{"formula": "Cr3PtSe8", "case": "atomically thin sheet", "xc": "GGA-PBE", "remark": "doubtful: the cell and its end members may not have kept one structure", "energy of mixing from CrSe2 and PtSe2 as such sheets [meV/atom]": 31.58}